First-principles data

Within r2SCAN+SOC, Ti2W2C3(001) (C2/m, monoclinic) (d_slab = 5.1 Å) is found to have an E_vac − E_F of 4.3 eV.
Within PBEsol+SOC, a (001) film of YScSb2 (about 8 Å thick ({110} on the underlying cubic axes), with As for the outermost Sb) is found to have an E_vac − E_F of 3.6 eV.